Calculated properties

crystal & space group & case & method & remark & result \\
\hline
LiBi & No. 221 & - & GGA-PBEsol & - & near-Fermi-level density of states (DOS, window half-width ≈ 0.2 eV) 0.340 states/eV per atom; mean carrier speed at the Fermi energy 14.27 10⁵ m/s \\
Br & No. 139 & - & r2SCAN meta-GGA & - & near-Fermi-level density of states (DOS, window half-width ≈ 0.2 eV) 0.409 states/eV per atom; mean carrier speed at the Fermi energy 13.32 10⁵ m/s \\
Ru$_{2}$Ni$_{3}$Ag$_{3}$ & No. 25 & - & GGA-PBEsol & - & near-Fermi-level density of states (DOS, window half-width ≈ 0.2 eV) 1.080 states/eV per atom; spin polarisation of the electronic states near the Fermi level -35.37 %; largest on-site spin moment 1.459 μ_B \\
Sr$_{2}$RhCdN & No. 123 & +1% uniaxial strain along [001] & MN15-L & - & near-Fermi-level density of states (DOS, window half-width ≈ 0.2 eV) 0.418 states/eV per atom \\
AuPTe & Cm & -1.2% uniaxial strain along [010] & WC & doubtful: the k-mesh, or the interpolation on it, may be too coarse & near-Fermi-level density of states (DOS, window half-width ≈ 0.2 eV) 0.314 states/eV per atom \\
Cr$_{2}$TiTe$_{2}$Se$_{2}$ & No. 8 & -1% uniaxial strain along [100] & SOGGA11 & - & near-Fermi-level density of states (DOS, window half-width ≈ 0.2 eV) 0.617 states/eV per atom; spin polarisation of the electronic states near the Fermi level 40.71 %; largest on-site spin moment 3.087 μ_B \\
Ni4IrPdGe2 & P-4m2 & - & GGA-PBEsol & - & near-Fermi-level density of states (DOS, window half-width ≈ 0.2 eV) 1.012 states/eV per atom \\
CaLaIrZn & No. 38 & - & DFT-LDA & - & near-Fermi-level density of states (DOS, window half-width ≈ 0.2 eV) 0.698 states/eV per atom; mean carrier speed at the Fermi energy 3.431 10⁵ m/s \\